{"formula": "orthorhombic Ge1 O8 Ti3", "sg": "C222, orthorhombic", "xc": "DD-RSH-CAM with spin-orbit coupling", "calculated band gap [eV]": 5.08}
{"formula": "B3 aluminum arsenide", "xc": "HSE06 hybrid DFT", "calculated band gap [eV]": 2.09, "expt.": "band gap = 2.15 eV (zinc blende, 300 K, indirect)"}
{"formula": "orthorhombic Cs₂Ag₂HfS₄ (cesium silver hafnium sulfide)", "sg": "C222, orthorhombic", "xc": "TASK", "calculated band gap [eV]": 3.31}
{"formula": "tetragonal copper cadmium germanium sulfide", "sg": "I4̄2m, tetragonal", "xc": "DD-RSH-CAM with spin-orbit coupling", "calculated band gap [eV]": 2.10, "expt.": "Cu2CdGeS4 (orthorhombic, Pmn21): band gap = 2.05 eV"}
{"formula": "orthorhombic C1 N4 Si2", "sg": "Aea2, orthorhombic", "xc": "DD-r2SCANH", "calculated band gap [eV]": 7.23}
{"formula": "tetragonal MgCdS₂ (magnesium cadmium sulfide)", "sg": "P4̄m2, tetragonal", "xc": "HSE06 hybrid DFT", "calculated band gap [eV]": 3.15}
{"formula": "Ba3CdTa2O9", "sg": "P-3m1", "xc": "r2SCANh", "calculated band gap [eV]": 4.96}
{"formula": "triclinic K₄ZnW₃O₁₂ (potassium zinc tungsten oxide)", "sg": "P1̄, triclinic", "xc": "HSE06 hybrid DFT", "calculated band gap [eV]": 6.09}